Computed values

Q: What does r2SCAN meta-GGA give for Ba₂Ga₃Si (#191) (remark: doubtful: two programs disagree under PBEsol)?
A: The length of lattice vector a is 8.666 Å.

Q: What does r²SCAN+D3(BJ) give for ordered Sb₂STe₁.₅Se₀.₅ (#6)?
A: The formation enthalpy is -0.23 eV per atom.

Q: What does GGA-PBEsol give for La₂MgSc (#25)?
A: The cell volume per atom is 28.3 A^3/atom.

Task: estimate the r²SCAN+rVV10 result for InIr₇ (#225).
Answer: cell volume per atom 14.6 A^3/atom

Q: What does r2SCAN meta-GGA give for CuInSTe (#24) (remark: without LO-TO splitting)?
A: The highest Γ-point phonon frequency is 275 cm-1.

Task: estimate the r2SCAN meta-GGA result for Cd₄S₆SeZn₃ (#160) (P = 2 GPa) (remark: without LO-TO splitting).
Answer: highest Γ-point phonon frequency 347 cm-1

Task: estimate the HSEsol+SOC result for CaFS (#12).
Answer: cell volume per atom 17.2 A^3/atom

Task: estimate the PET-OMAD-S (machine-learned potential) result for BeCu₂GeS₄ (#121).
Answer: c44 58.06 GPa, VRH Poisson's ratio 0.295, longitudinal wave speed c_L in a polycrystal 5.833 km/s, transverse elastic wave velocity in the polycrystal 3.144 km/s and Θ_D (elastic) 407.9 K